Calculated properties

* Nb<sub>2</sub>CoBa<sub>3</sub>O<sub>9</sub> (P-3m1): r²SCAN+U hole mass (in the ab plane) 4.7 m_e
* Cr<sub>2</sub>BiCsO<sub>8</sub> (C2/m): r2SCAN hole mass (along a) 2.2 m_e, hole mass (along b) 3.4 m_e
* ZnSnS<sub>2</sub>O<sub>8</sub> (R-3): r2SCAN hole mass (in the ab plane) 2.2 m_e, hole mass (along c) 2.9 m_e
* SnGeS<sub>2</sub> (Pmn2<sub>1</sub>): r²SCAN+rVV10 hole mass (along c) 0.30 m_e, hole mass (along a) 0.36 m_e, hole mass (along b) 2.5 m_e
* UHBr<sub>2</sub> (R3m): r²SCAN+rVV10 hole mass (in the ab plane) 8.8 m_e
* SnPdAg<sub>2</sub>F<sub>8</sub> (P-1): r2SCAN hole mass (at 2° from [1−10]) 1.8 m_e, hole mass (at 4° from c) 13 m_e
* NpO2Br (P21/m): r²SCAN+rVV10 hole mass (at 13° from [101]) 8.5 m_e, hole mass (along b) 13 m_e, hole mass (at 25° from a) 17 m_e
* PuBr<sub>2</sub>Cl<sub>6</sub> (C2/c): r²SCAN+rVV10 hole mass (along c) 1.5 m_e, hole mass (normal to the bc plane) 47 m_e
* CrLiBO<sub>3</sub> (P-1): r²SCAN+U hole mass (along a) 2.0 m_e, hole mass (at 19° from [01−1]) 25 m_e
* Sr4ScRh2O9 (P321): r2SCAN hole mass (in the ab plane) 37 m_e
* Ce<sub>2</sub>NaKS<sub>4</sub> (Imma): r²SCAN+rVV10 hole mass (along a) 31 m_e
* Ca3SbP (Cmcm): r²SCAN+rVV10 hole mass (along a) 0.17 m_e, hole mass (along c) 18 m_e, hole mass (along b) 21 m_e
* UCmO<sub>4</sub> (R-3m): r²SCAN+U hole mass (in the ab plane) 3.0 m_e, hole mass (along c) 11 m_e
* CaV4O9 (P4/n): r²SCAN+U hole mass (in the ab plane) 11 m_e
* InK<sub>3</sub>Se<sub>3</sub> (C2/m): r²SCAN+rVV10 hole mass (along b) 1.9 m_e, hole mass (at 10° from the normal to the bc plane) 2.9 m_e, hole mass (at 10° from c) 7.6 m_e
* BaYFe₄O₇ (#4): r²SCAN+U hole mass (along b) 18 m_e, hole mass (at 9° from a) 39 m_e
* GaMnCa<sub>2</sub>S<sub>5</sub> (Cmc2<sub>1</sub>): r2SCAN hole mass (along b) 0.77 m_e, hole mass (along a) 1.9 m_e, hole mass (along c) 43 m_e
* LiSeF<sub>5</sub> (Cc): r2SCAN hole mass (at 3° from [10−1]) 4.0 m_e, hole mass (at 11° from [101]) 38 m_e
* V<sub>2</sub>Ac<sub>3</sub>LiO<sub>9</sub> (C2): r²SCAN+U hole mass (along b) 3.4 m_e, hole mass (at 3° from c) 7.5 m_e, hole mass (at 3° from the normal to the bc plane) 19 m_e
* Pb2ZnTeO6 (C2/m): r2SCAN hole mass (along b) 1.3 m_e, hole mass (at 3° from a) 1.8 m_e, hole mass (at 3° from the normal to the ab plane) 2.3 m_e
* NaLiFe2Si4O12 (C2): r²SCAN+U hole mass (along b) 1.9 m_e, hole mass (at 11° from [10−1]) 4.6 m_e, hole mass (at 23° from [101]) 10 m_e
* C<sub>9</sub>H<sub>16</sub>ClNO<sub>5</sub> (P-1): r²SCAN+rVV10 hole mass (along a) 2.2 m_e
* AgLaSe<sub>2</sub> (Pm): r²SCAN+rVV10 hole mass (at 10° from the normal to the ab plane) 0.24 m_e, hole mass (along b) 1.4 m_e, hole mass (at 10° from a) 3.7 m_e
* NbGd<sub>3</sub>O<sub>7</sub> (P-1): r2SCAN hole mass (at 10° from b) 1.9 m_e, hole mass (at 10° from c) 7.4 m_e, hole mass (at 8° from the normal to the bc plane) 13 m_e